- Ga-1212 Sr2EuCu2GaO7: r2SCAN pressure derivative of the band gap -2.2 meV/GPa, calculated dE_g/d ln V 0.27 eV, calculated hydrostatic deformation potential of the lowest direct gap (dE/d ln V) 0.10 eV, d(log moment)/d(log volume) 0.12, B 124 GPa
- Cs5As2Br2 in Cmce: r2SCAN+rVV10 Cs 5p PDOS per atom integrated over occupied states 6.0, occupied Cs 5p band center relative to the valence band maximum -9.94 eV, As 4s PDOS per atom integrated over occupied states 1.8, occupied As 4s band center relative to the valence band maximum -9.81 eV, As 4p PDOS per atom integrated over occupied states 4.2, occupied As 4p band center relative to the valence band maximum -1.61 eV
- Zr3Fe2Co in P4/mmm: r2SCAN ε1 at 633 nm 5.6, imaginary dielectric function ε2(633 nm) 23
- Pb2IrF8 in C2/m: HSE06 magnitude of the largest Ir magnetic moment within atomic spheres 0.53 Bohr magnetons
- ludwigite (Mg2FeO2(BO3)): r2SCAN+U shifted to the HSE06 gap RI (long-wavelength limit) 1.84, high-frequency dielectric constant 3.37, index of refraction at 589 nm 1.88, static electronic birefringence 0.059, Δn(589 nm) 0.071, Abbe value 26; vs experiment: refractive index = 1.985 (ludwigite, at 589 nm, greatest principal value)
- ScFeRuSi2 in I-4m2: r2SCAN magnetic moment 0.00 μB per atom
- Zr2AgAl2 in P4/mbm: r2SCAN volume-normalised absorption cross-section of a small spherical particle in water over 400–700 nm 15 μm²/μm³, volume-normalised absorption cross-section of a small spherical particle in water over 700–1350 nm 4.5 μm²/μm³
- Ti4WCo5 in P4/mmm: r2SCAN + SOC MAE/V 2.33 MJ/m³, MAE 0.39 meV per magnetic atom, magnetic anisotropy field HK 11 T, κ (magnetic hardness) 3.21, theoretical maximum energy product 57 kJ/m³, spin contribution to the magnetization 0.53 T
- ZnCrRhO4 in Imma: r2SCAN+U shortest Zn–O bond length 1.97 Å, shortest Cr–O bond length 1.99 Å, shortest Rh–O bond length 2.04 Å
- Ca3PtGa3Ge2 in P-62m: r2SCAN size of the Ga NMR quadrupolar coupling CQ 28.3 MHz, highest-frequency Ga NQR line 14.4 MHz, principal EFG component Vzz at the Ge site -17.1 ×10²¹ V/m², electric field gradient asymmetry η at the germanium nucleus 0.00, size of the Ge NMR quadrupolar coupling CQ 81.1 MHz, highest-frequency Ge NQR line 13.5 MHz
- ScVAs in Pnma: r2SCAN Sc 3d PDOS per atom integrated over occupied states 2.0, DOS-weighted average of E − EF over occupied Sc 3d states -2.04 eV, V 3d PDOS per atom integrated over occupied states 4.0, DOS-weighted average of E − EF over occupied V 3d states -1.56 eV, As 4s PDOS per atom integrated over occupied states 1.5, DOS-weighted average of E − EF over occupied As 4s states -11.96 eV
- ordered Rb3AuBr0.5Cl1.5 in C2/m: r2SCAN+rVV10 calculated minimum vertical gap between the valence and conduction bands 3.56 eV, calculated electronic band gap Eg with SOC included 3.32 eV
- FeIr3 in Pmmm: r2SCAN d(log moment)/d(log volume) 0.92, B 303 GPa
- Ca8P5H in I-4: r2SCAN volume 23.4 Å³/atom
- Ag3FeF7 in Cm: r2SCAN+U local magnetic moment on Fe 4.04 Bohr magnetons
- Ba12Au6Zn in Im-3: r2SCAN local magnetic moment on Zn 0.51 Bohr magnetons
- BaIr2PdGa4 in R-3m: r2SCAN Fermi-level DOS projected onto Ba 5d orbitals (per eV per Ba atom) 0.40, Fermi-level DOS projected onto Ir 5d orbitals (per eV per Ir atom) 0.38, Fermi-level DOS projected onto Pd 4d orbitals (per eV per Pd atom) 0.15, Fermi-level DOS projected onto Ga 4s orbitals (per eV per Ga atom) 0.027, Fermi-level DOS projected onto Ga 4p orbitals (per eV per Ga atom) 0.23
- MgMnV(PO4)2F2 in P1: r2SCAN+U Mn 3d PDOS per atom integrated over occupied states 5.1, occupied Mn 3d band center relative to the valence band maximum -2.30 eV, V 3d PDOS per atom integrated over occupied states 2.8, occupied V 3d band center relative to the valence band maximum -4.40 eV, P 3p PDOS per atom integrated over occupied states 1.0, occupied P 3p band center relative to the valence band maximum -6.71 eV
- Li3Y3USe8 in R-3m: r2SCAN+rVV10 E(VB) − E(VB−1) in the spin channel of the valence-band maximum 0.00 eV
- Tutton salt Cs2Fe(SO4)2·6H2O: r2SCAN+U magnetic moment 0.13 μB per atom
- C14 TaV2: r2SCAN bare plasma frequency ωpl 2.43 eV, Fermi velocity vF (rms) 2.11 ×10⁵ m/s, ρ0λ product 20.4 ×10⁻¹⁶ Ω m², minimum unscreened plasma frequency 2.33 eV, ħω_p (max) 2.48 eV, resistivity scaling figure of merit ρλ for the best axis 19.3 ×10⁻¹⁶ Ω m²
- K2GeI2Cl2 in I4/mmm: r2SCAN+rVV10 shifted to the HSE06 gap RI (long-wavelength limit) 2.15, high-frequency dielectric constant 4.64, index of refraction at 589 nm 2.59, static electronic birefringence 0.015, Δn(589 nm) 0.401, photon energy at which the direct absorption coefficient reaches 1 μm⁻¹ 1.98 eV
- V5Ge in Cmmm: r2SCAN shear modulus G 73.2 GPa, Young's modulus E 194 GPa, Poisson's ratio ν 0.33, calculated density 6.77 g/cc, B 186 GPa, elastic anisotropy (universal index) 0.35
- Cs2ReF6 in P-3m1: r2SCAN principal EFG component Vzz at the Cs site 0.34 ×10²¹ V/m², electric field gradient asymmetry η at the cesium nucleus 0.01, size of the Cs NMR quadrupolar coupling CQ 0.028 MHz, highest-frequency Cs NQR line 0.006 MHz, principal EFG component Vzz at the Re site 5.50 ×10²¹ V/m², electric field gradient asymmetry η at the rhenium nucleus 0.00
- MgZnGa2 in Pnma: r2SCAN shortest Zn–Ga bond length 2.56 Å, NN Ga–Ga separation 2.58 Å, shortest Mg–Ga bond length 2.87 Å
- CsAlO2 in Fd-3m: r2SCAN average atomic basin volume of cesium from Bader analysis 29.4 Å³, average atomic basin volume of aluminum from Bader analysis 3.4 Å³, average atomic basin volume of oxygen from Bader analysis 17.1 Å³
- AuU(PO4)2 in C2/m: r2SCAN+U me* (DOS) 7.3 m₀, NC (300 K) 5e+20 cm⁻³, energy separation to the next conduction band of the same spin 0.05 eV, hole effective mass mh* 29 m₀, density-of-states mass md* for holes 19 m₀, 300 K effective density of valence-band states NV 2.1e+21 cm⁻³
- TlOF in Pnma: r2SCAN energy separation between the two highest valence bands 0.00 eV
- ordered Ba1.5Ca0.5Zn in P4/mmm: r2SCAN average net Bader charge per Ba atom 0.93 e, average net Bader charge per Ca atom -0.35 e, average net Bader charge per Zn atom -1.22 e
- Eu3Ir2H12 in P-3m1: r2SCAN shortest Ir–H bond length 1.66 Å, shortest Eu–H bond length 2.53 Å
- Cr2(SO4)3 in R-3: r2SCAN+U average net Bader charge per Cr atom 2.03 e, average net Bader charge per S atom 4.15 e, average net Bader charge per O atom -1.38 e
- EuCuSF in P4/nmm: r2SCAN me* (DOS) 0.21 m₀, NC (300 K) 2.3e+18 cm⁻³, energy separation to the next conduction band of the same spin 0.35 eV, separation between the spin-up and spin-down conduction band minima 0.38 eV, density-of-states mass md* for holes 42 m₀, 300 K effective density of valence-band states NV 6.9e+21 cm⁻³